Computed values

- hydroxylated m-HfO₂(-111) slab, 2.3 OH nm⁻² terminal and 2.3 OH nm⁻² bridging, recoil ejection of OH from the surface, kick along the outward normal to the group OH as a whole, which has 2 O-Hf bonds to the surface and whose O lies 1.22 Å below the highest atom, 1.31 nm² cell at 0 K, one trajectory after a recoil of 8.009 eV: r²SCAN molecular dynamics rise of the OH (at 64.92 fs) 3.54 Å